Computed values

Formula & System & Functional & Remark & Result \\
\hline
bare (110) face of tungsten & reaction [C4H9S]* + Mo(NMe2)4 → NMe2* + [C4H9S]Mo(NMe2)3 (Mo(NMe2)4 = tetrakis(dimethylamido)molybdenum) at a full inhibitor layer of butanethiol (bound by BuSH → C4H9S* + ½ H2; 6.1 per nm²), less one molecule per cell,, lateral cell area 1.48 nm², under 10 Pa of gas & transition-state theory on optB88-vdW//r²SCAN+rVV10 & not checked against measurements; from a constrained structure, not a true saddle; the reference layer relaxed to a lower form; with estimated vibrations & log10 k_fwd (k_fwd in s⁻¹, adsorbed reactant) at 250 °C -46.7 \\
amorphous HfO2 with 6.7 F per nm² & reaction HfCl4 → HfCl3* + Cl*, 1.19 nm² cell, gas at 10 Pa & transition-state theory on r²SCAN+rVV10 & this method missed its lab check on sticking probabilities; a lower path may exist; an unconfirmed saddle; includes a rearrangement of the surface; one patch of a glass that a learned potential made; the saddle may be that of another motion; the slab has a lower form; with estimated vibrations & activation energy for reaction out of the adsorbed state from the Arrhenius equation at 250 °C 0.52 eV; log10 A (s⁻¹), reaction from the adsorbed state, 250 °C 12.8; log10 k_fwd (k_fwd in s⁻¹, adsorbed reactant) at 250 °C 7.7; log10 of forward reaction events per site per second at 250 °C, disregarding the reverse reaction 4.1 \\
clean TiN(100) & reaction LaCp3 → La(C5H5)2* + C5H5* (LaCp3 = tris(cyclopentadienyl)lanthanum) at a full inhibitor layer of butanethiol (bound by BuSH → C4H9S* + ½ H2; 5.6 per nm²), less one molecule per cell,, lateral cell area 1.78 nm², under 10 Pa of gas & transition-state theory on optB88-vdW//r²SCAN+rVV10 & not checked against measurements; from a constrained structure, not a true saddle; the final products' energy is unknown; the reference layer relaxed to a lower form; with estimated vibrations & log10 of the site-normalized net reaction rate in s⁻¹ at 150 °C, with competing channels neglected -56.7; log10 of the site-normalized net reaction rate in s⁻¹ at 250 °C, with competing channels neglected -46.0; log10 of the site-normalized net reaction rate in s⁻¹ at 350 °C, with competing channels neglected -38.7 \\
bare (111) face of copper & RuO4 adsorbed on a full inhibitor layer of 1-octanethiol (bound by OctSH → C8H17S* + ½ H2; 6.1 per nm²), less one molecule per cell,, in-plane cell area 1.48 nm² & optB88-vdW//r²SCAN+rVV10 & not checked against measurements & adsorption energy for molecular (undissociated) adsorption, negative if favorable -2.65 eV \\
bare (0001) face of ruthenium & reaction SiC2H5Cl2* → SiCH3Cl* + CH2* + Cl* at a full inhibitor layer of dichlorodimethylsilane (bound by SiMe2Cl2 → SiC2H5Cl2* + ½ H2; 2.5 per nm²), in-plane cell area 1.57 nm² & r²SCAN+rVV10 & this method missed its lab check on layers' densities and losses; other bonds change too; some of the layer's molecules broke further as it was packed; the products may lie far above their lowest places & reaction energy to the adsorbed products -1.34 eV \\
amorphous SiO2 with 4.1 OH/nm² & reaction O-[C3H9Si]* + Cu(hfac)2 → O-Cu(hfac)* + [C3H9Si]hfac (Cu(hfac)2 = bis(hexafluoroacetylacetonato)copper) at a full inhibitor layer of (dimethylamino)trimethylsilane (bound by SiMe3(NMe2) + H* → SiC3H9* + C2H7N; 2.8 per nm²), less one molecule per cell,, lateral cell area 1.45 nm², under 10 Pa of gas & transition-state theory on r²SCAN+rVV10 & not checked against measurements; from a constrained structure, not a true saddle; one patch of a glass that a learned potential made; the slab has a lower form; with estimated vibrations & log10 of the site-normalized net reaction rate in s⁻¹ at 150 °C, with competing channels neglected -15.5; log10 of the site-normalized net reaction rate in s⁻¹ at 250 °C, with competing channels neglected -13.0; log10 of the site-normalized net reaction rate in s⁻¹ at 350 °C, with competing channels neglected -11.3 \\